Calculated properties

1. ordered Al0.5Ga0.5As0.5Sb0.5 (No. 6), superlattice with a 2 + 2 repeat: PBE heat of formation -0.25 eV per atom
2. SnIn3PdCuAu2 (No. 25), superlattice with a 1 + 1 repeat: r²SCAN+SOC (remark: doubtful: it includes the strain energy of another functional's geometry) heat of formation -0.22 eV per atom
3. ordered CsSnI0.5Br0.5Cl2 (No. 123), superlattice with a 1 + 1 repeat: PBE heat of formation -1.39 eV per atom
4. Cs2PtC2 (P-3m1): r2SCAN heat of formation -0.23 eV per atom